When O interstitial near the interface between Al2O3 and Ga-terminated GaAs(001) (2.4 Å into the GaAs from interface 2, the lower cation-terminated (001) face of GaAs against Al2O3, bonded to 1 As + 1 Ga at charge 0, bonded to 4 Ga at charge -2) is calculated with HSE06 (remark: one site in one model; one charge is only metastable; its depth differs with its charge; this method missed its lab check), the transition level above valence band of GaAs (0/-1) is 2.84 eV, the transition level below conduction band of GaAs (0/-1) is -1.59 eV, the transition level above valence band of amorphous Al2O3 (0/-1) is 5.61 eV, the transition level below conduction band of amorphous Al2O3 (0/-1) is -0.18 eV, the transition level above valence band of GaAs (0/-2) is 1.49 eV and the transition level below conduction band of GaAs (0/-2) is -0.24 eV.